Computed values

Ta2W3Mo2 (space group R-3m) by HSE06 hybrid DFT → N(E) within ~0.2 eV of EF 0.308 states/eV per atom
fluorite-type CoSi2 (space group Fm-3m), +2% biaxial strain in the (110) plane by DFT (PBEsol) → N(E) within ~0.2 eV of EF 0.357 states/eV per atom, average electron speed at the Fermi level 7.152 10⁵ m/s, Drude plasma energy ħω_p averaged over directions 6.343 eV, product of resistivity and electron mean free path, averaged over directions 9.337 10⁻¹⁶ Ω m², strain energy 9.370 meV per atom, avg. in-plane stress (+ = tension) 5.502 GPa [observed: unstrained CoSi2 (Fm-3m): plasma energy = 5.8 eV (optical)]
half-Heusler TiCoAs by PET-OMat-S+D3(BJ) (machine-learned potential) → min. optical phonon freq. at Γ (imag. as negative) 261.7 cm^-1, directionally averaged lattice thermal conductivity κL at 300 K 31.80 W/m·K, mean phonon thermal conductivity κph at 300 K, excluding phonon-isotope scattering 32.49 W/m·K
KBeAs (space group #187) by PBEsol on HSE06 bands with spin–orbit coupling → orientation-averaged electron mobility at 300 K 76.29 cm²/(V s), electron mobility perpendicular to the c axis at 300 K 87.70 cm²/(V s), c-axis electron mobility μn (300 K) 53.47 cm²/(V s), orientation-averaged mobility of holes at 300 K 60.32 cm²/(V s), basal-plane μp at 300 K 88.27 cm²/(V s), μh (∥ c, 300 K) 4.421 cm²/(V s)
Sc4PdAg3 (space group P4/mmm) by r2SCAN meta-GGA → ΔEf -0.4 eV atom⁻¹
Sc4BiSb3 (space group #65) by r2SCAN meta-GGA → min. optical phonon freq. at Γ (imag. as negative) 66.71 cm^-1
RbNaAuBi (space group #40) by r²SCAN+D3(BJ)-ATM (remark: without LO-TO splitting) → highest-frequency Γ mode without LO–TO splitting 154 cm^-1
Ba4N2HBr (space group #166), +1.5% biaxial strain in the (0001) plane, other dimensions held by DFT (PBEsol) → min. optical phonon freq. at Γ (imag. as negative) 20.36 cm^-1
Hg3ZnSe3Te (space group R3m) by r2SCAN meta-GGA → theoretical energy band gap 0.0 eV
InAlSb2 (space group P-4m2), +2% biaxial strain in the (001) plane, other dimensions held by PBEsol+D3 → theoretical Eg^dir 0.198 eV
Al3N2As (space group #186) by r²SCAN+rVV10 → theoretical energy band gap 0.0 eV
SrCuIn2Sn (space group #107), on the lattice of SrAgIn2Sn by DFT (PBEsol) → basal-plane resistivity due to electron-phonon scattering at 300 K 10.79 μΩ-cm, phonon contribution to the c-axis resistivity at 300 K 45.35 μΩ-cm, electron-phonon mass enhancement parameter λ 0.223, 300 K electron mean free path 19.35 nm
MgBeAsH (space group P3m1), on the lattice of MgBePH by HSE06 hybrid DFT → N(E) within ~0.2 eV of EF 0.028 states/eV per atom
Pt5Se6Te4 (space group #156), at 1.5 GPa by BEEF-vdW → N(E) within ~0.4 eV of EF 0.358 states/eV per atom
Ag2AlInO4 (space group #12) by r2SCAN meta-GGA → polycrystalline transverse sound velocity 2.563 km/s, elastic Debye temperature θD 366.8 K
InAlPSb (space group #26) by HSE06 hybrid DFT → theoretical Eg^dir 1.073 eV, harmonic mean of the directional hole effective masses 0.281 m0